Calculated properties

Sr₃OsN₃ (P6₃/m) | r2SCAN | volume 19.8 Å³/atom